First-principles data

* Ti4GeBCP (P3m1), 1 + 1 superlattice: PET-OMat-S (machine-learned potential) mean atomic volume 13.5 Å³ per atom